DFT results

Formula & Space group & Theory & Result \\
\hline
monoclinic Al$_4$ZnCo$_5$ & C2/m, #12 & r²SCAN & computed band gap 0.00 eV \\
CsZnGaS3 & P2221 & r²SCAN & energy of formation -1.07 eV per atom \\